Calculated properties

Q: What does PET-MAD (a learned potential) give for the S migration step via Si(+1)–O–Si(+4) at crossing 10 (135° Si–O–Si angle) of the model C Si(110)–SiO2 boundary?
A: The final-state energy relative to the initial state of the hop is 0.206 eV and the migration barrier Em is 0.781 eV.

Q: What does PET-MAD (a learned potential) give for Ga hopping along Sn(for Si³⁺)-O-Si⁴⁺ at a Si(110)/SiO2 interface, model A (across 1: Si-O-Si 125°) at -1.2% strain with charge +1?
A: The final-state energy relative to the initial state of the hop is 1.47 eV and the migration barrier Em is 2.08 eV.